Simulation summary

Within r²SCAN, Ca2Co2Ge2C in C2/m is found to have a plasma frequency ω_p of 2.70 eV, an rms electron group velocity at E_F of 3.32 ×10⁵ m/s, a ρ_0λ product of 24.3 ×10⁻¹⁶ Ω m², a ħω_p,min of 1.63 eV, a largest principal value of ω_p of 3.74 eV and a ρλ along the most favorable axis of 12.6 ×10⁻¹⁶ Ω m².